Compound & Case & Method & Remark & Result \\
\hline
silanol-terminated SiO$_2$ (α-cristobalite, (101) face) with 4.9 single ≡Si–OH sites per nm² & O atom (in F4HOW; bonded to H and W; donating an H bond to O) of the adsorbed product of the step O-WF5* + H2O → O-WF4(OH)* + HF (earlier: WF6 binds at O-H and loses F as HF), 0.61 nm⁻² coverage & r2SCAN+rVV10 & the product may have lower forms & O-H bond distance 0.99 Å; O-W bond distance 1.81 Å; length of the hydrogen bond donated to oxygen, measured between H and the acceptor 1.74 Å; height above the topmost non-hydrogen atom of the adsorbate-free surface 1.4 Å \\
Al$_2$O$_3$(0001) (α phase, clean surface) & surface O atom (bonded to H and 3 Al; donating an H bond to O; 0.1 Å below the adsorbate-free surface's top heavy atom) beside reacted hexafluoroacetylacetone (enol) (split into C5HF6O2 (on Al) and H (on O)), 0.73 nm⁻² coverage & r2SCAN+rVV10 & other products may be lower & O-H bond distance 0.97 Å; minimum O–Al bond length 1.83 Å; distance from O to its farthest bonded Al neighbor 2.03 Å; length of the hydrogen bond donated to oxygen, measured between H and the acceptor 2.05 Å \\